| formula | symmetry | case | theory | remark | result |
|---|---|---|---|---|---|
| CaIr2O6 | P-31m | (10-11) surface, 13.2 Å film | MVS | - | net magnetic moment μ 0.37 μ_B/atom |
| cubic Cr₄CoGaS₈ | F-43m | P substitutional on S (next to 1 Co and 3 Cr), 1-in-32 replacement | r²SCAN | - | cell spin magnetic moment 57 μB; maximum local spin moment 2.949 μB |
| tetragonal Hf₄Fe(100) surface | I4/m | 7.7 Å thick film | GGA-PBEsol | - | surface energy per unit area 2.05 J/m^2 |
| monoclinic AuAgSn₂ | P2₁/m | - | r2SCAN+SOC | doubtful: it includes the strain energy of another functional's geometry | ΔH_f 0.02 eV per atom |
| monoclinic CaMg₅Se₆ | C2/m | neutral Se interstitial, supercell of 36 atoms | r²SCAN | - | largest host-atom relaxation distance 1.898 Å |
| triclinic Mg₂In₄Ga | P1 | Si substitutional on In (site 8 of 8), 1-in-16 replacement | MACE-MPA-0 (machine-learned potential) | - | substitutional energy 0.73 eV |
| Ga2AlN2P | P63mc | Si substituting for P, 1 in 6 | HSE | - | substitutional energy 1.71 eV |
| hexagonal Hf₃Ti₃CoSb₂ | P-62m | - | r²SCAN | - | bulk modulus 130 GPa |